Crystal & Case & Functional & Remark & ε(+5/+4) relative to the valence band maximum of bixbyite In₂O₃ [eV] \\
\hline
nitrogen-decorated oxygen vacancy close to the a-Al₂O₃/bixbyite-In₂O₃(001) interface & 1.2 Å into the amorphous Al2O3 from interface 1 & HISS & one site in one model; the passivant doesn't stay bonded at the defect; includes a wider rearrangement of the stack; the same calculation in HSE06 missed its lab check & 1.66 \\